First-principles data

[r2SCAN meta-GGA] NpAu2Si2 [I4/mmm], neutral Si_Au defect, 25 atoms per supercell: density of states within about 0.4 eV of the Fermi level = 0.401 states/eV per atom, spin polarisation near the Fermi level = 25.00 %, net spin moment of the cell = 20.4 μB, largest spin moment on one atom = 3.872 μB
[r²SCAN+D3(BJ)-ATM+SOC] AuCu7Sn8 [P-3m1], neutral V_Sn defect (site 2 of 4), 48 atoms per supercell: density of states within about 0.4 eV of the Fermi level = 0.326 states/eV per atom
[r2SCAN meta-GGA] KTlPb2Br6 [R3], Te_Br defect (site 1 of 2), substitution level 1/18: calculated widest gap near the Fermi level = 1.945 eV, calculated gap between filled and empty levels = 0.574 eV
[PET-MAD-S 1.6 (machine-learned potential)] CaPd2Sn [Pmmn]: lowest optical phonon at the zone centre (negative if imaginary) = 64.89 cm⁻¹
[HSE06 hybrid DFT] (110) Ba2GaSn6 surface [Fm-3m], 7.2 Å thick film: calculated band gap = 0.0 eV
[DFT-LDA] WC-type zirconium monotelluride, W_Zr defect, substitution level 1/18 (remark: doubtful: it includes the strain energy of another functional's geometry): substitution energy = 4.1 eV
[HISS] CsBH4 (cesium borohydride) [F-43m], (001) surface, 3.6 Å thick film: calculated smallest direct gap = 6.850 eV
[HSE06 hybrid DFT] (110) FePt4 surface [I4/m], 8.7 Å thick film: calculated band gap = 0.0 eV
[SevenNet-l3i5 (machine-learned potential)] MnCr2GeSe6 [R3], neutral V_Cr defect (site 2 of 2), 30-site supercell, all Δμ = 0 relative to the elemental phases: formation energy = 1.1 eV
[r2SCAN meta-GGA] (100) Sc2Ti2Sn2O surface [I4/mmm], 6.2 Å thick film: calculated band gap = 0.0 eV
[optPBE-vdW] RuB [I41md], (110) surface, 6.0 Å film: work function = 4.5 eV
[DFT-LDA] Fe2Ge, (110) film, roughly 11 Å in thickness, outermost Fe sites occupied by Mn: work function = 4.8 eV
[DFT (PBEsol)] Na3NpO4 [Fmmm], F_O defect (site 2 of 3), substitution level 1/16: substitution energy = -0.2 eV
[r2SCAN meta-GGA] La2Cu3Pd3Al [P1]: density = 8.260 g/cm³, mean distance to the nearest neighbour = 2.638 Å, lattice constant a = 5.565 Å, lattice constant b = 5.642 Å, lattice constant c = 5.911 Å, mean distance from Pd to its nearest neighbour = 2.611 Å
[r2SCAN meta-GGA] ZrRhAu [I4mm]: density of states within about 0.4 eV of the Fermi level = 0.539 states/eV per atom
[DFT (PBEsol)] Cs4Pb3GeSb4 [Cm]: formation energy = -0.3 eV/atom
[r²SCAN+SOC] HfPd6Ag [P4/mmm]: density of states within about 0.4 eV of the Fermi level = 0.739 states/eV per atom
[r²SCAN+D3(BJ)] In3Ga5Se4S4 [P3m1], As substituting for Se (site 2 of 4), 1 in 12 (remark: doubtful): net spin moment of the cell = 0.104 μB, largest spin moment on one atom = 0.035 μB
[r2SCAN meta-GGA] Ti4RuPd [P4/mmm], (101) surface, 8.7 Å film: work function = 3.4 eV
[DFT-LDA] (001) CsAuSe2S surface [C2/c], 7.0 Å thick film: electron affinity = 3.4 eV
[r²SCAN+SOC] TiNbGaC [P-6m2], neutral C_i defect, 32 atoms per supercell: density of states within about 0.4 eV of the Fermi level = 0.313 states/eV per atom
[DFT (PBEsol)] Na4InBr5 [I4/m], (001) surface, 12.2 Å film: surface energy = 0.1 J/m2
[r2SCAN meta-GGA] Ag2CdGeS4 [Pmn21], As substituting for S (site 2 of 3), 1 in 16: net spin moment of the cell = 1 μB, largest spin moment on one atom = 0.293 μB
[MS0] Ta2RuSi2 [C2/m], As_Si defect, substitution level 1/12 (remark: doubtful: it includes the strain energy of another functional's geometry): substitution energy = 0.7 eV
[PET-OMAD-S (machine-learned potential)] HfTi2MoN4 [P-3m1]: shear modulus (Hill average) = 160.6 GPa, Young's modulus (Hill average) = 403.1 GPa, elastic constant C11 = 444.0 GPa, elastic constant C12 = 116.3 GPa, elastic constant C13 = 209.0 GPa, elastic constant C33 = 563.1 GPa
[DFT (PBEsol)] Pt3B [P2221], Al substituting for B, 1 in 8: substitution energy = 0.2 eV
[r2SCAN meta-GGA] Na2Cu3Ge4O12 [P-1] (remark: not the ground state; doubtful: this method may have relaxed the cell to another structure than the given one): lattice constant a = 5.458 Å, lattice constant b = 6.469 Å, lattice constant c = 7.561 Å
[r2SCAN meta-GGA] SrCaHgP2 [Cmc21], Y_Sr defect, substitution level 1/6: calculated widest gap near the Fermi level = 0.695 eV, calculated gap between filled and empty levels = 0.000 eV
[DFT (PBEsol)] BaSnS3 [Pnma]: median energy of the optical transitions = 5.120 eV
[DFT (PBEsol)] ScCoCuIn [F-43m]: elastic constant C12 = 103.0 GPa, elastic constant C44 = 74.45 GPa, Poisson's ratio (Hill average) = 0.315, longitudinal speed of sound in a polycrystal = 4.990 km/s, transverse speed of sound in a polycrystal = 2.594 km/s, elastic Debye temperature = 349.6 K
[r2SCAN meta-GGA] (100) Ti2PdZn surface [I4/mmm], 3.8 Å thick film: calculated band gap = 0.0 eV
[HSE06 hybrid DFT] FeAsO4 (ferric arsenate) [Pmn21] (remark: not the ground state): net magnetic moment = 0.8 μB/atom